Calculated properties

Compound & Theory & Remark & Result \\
\hline
diffusion of Mn along the Σ3 (112) symmetric tilt grain boundary with a [1$\bar{1}$0] tilt axis in bcc Mo & GGA-PBEsol & the same calculation in r2SCAN missed its lab check & total activation energy for diffusion along [1$\bar{1}$0] 3.88 eV; total activation energy for diffusion along [11$\bar{1}$] 3.98 eV; activation energy difference relative to bulk diffusion, along the easiest direction -0.14 eV; activation energy in the easiest direction minus the bulk value, plus the segregation energy -0.28 eV \\
volume diffusion of N in fcc Cu & RPBE & the same calculation in r2SCAN missed its lab check & Q (formation + migration) 0.86 eV \\